First-principles data

| crystal | symmetry | case | functional | remark | result |
|---|---|---|---|---|---|
| Sr2AgGeSi2 | Fmmm | neutral Sr vacancy (next to 2 Ag, 2 Ge and 8 Si), 24-atom cell | DFT (r2SCAN) | - | mean outward displacement of first-shell atoms from the defect site 0.007 Å; maximum displacement of a host atom from its unrelaxed position 0.055 Å |
| SnSi7C8 | C2 | neutral C interstitial, 48-atom cell, from the pure elements | hybrid DFT (HSE06) | doubtful: it includes the strain energy of another functional's geometry | formation energy 5.81 eV |
| Mn3Al9Si | P63/mmc | - | hybrid DFT (HSE06) | doubtful: the moment doesn't fit the electron count, so bands are partly filled on this k-mesh | calculated gap between the highest occupied and lowest unoccupied levels 0.000 eV; maximum site-projected spin moment 2.505 Bohr magnetons |
| tetragonal CaGaPt2Sn | P4/nmm | - | DFT (r2SCAN) | - | density of states N(E) averaged over approximately E_F ± 0.2 eV 0.531 states/eV per atom |